SnIr2Cr (Fm-3m, No. 225) by MACE-MPA-0 (machine-learned potential) → lowest zone-center optical phonon frequency (negative if imaginary) 84.19 cm-1
Zn2AuAgY4 (Pmm2, No. 25) by MACE-MPA-0 (machine-learned potential) → lowest zone-center optical phonon frequency (negative if imaginary) 30.88 cm-1
NiGe4 (P3121) by SevenNet-0 (machine-learned potential) → lowest zone-center optical phonon frequency (negative if imaginary) 53.03 cm-1
CuPt4Mn3 (P4/mmm, No. 123) by r2SCAN meta-GGA (remark: not the ground state; doubtful: it relaxed to a cell whose proportions differ from the given one's by over 8%) → lowest zone-center optical phonon frequency (negative if imaginary) 61.06 cm-1
AuUCsS3 (Cmcm, No. 63) by PET-OMat-S (machine-learned potential) → lowest zone-center optical phonon frequency (negative if imaginary) 28.53 cm-1
In3Sr7O2 (Cmmm, No. 65) by MACE-MPA-0 (machine-learned potential) → lowest zone-center optical phonon frequency (negative if imaginary) 53.84 cm-1
Pd2Nb5 (I4/mmm, No. 139) by MACE-MPA-0 (machine-learned potential) → lowest zone-center optical phonon frequency (negative if imaginary) 68.62 cm-1
LiCaLuF6 (P3) by PET-MAD-S 1.6 (machine-learned potential) → lowest zone-center optical phonon frequency (negative if imaginary) 137.3 cm-1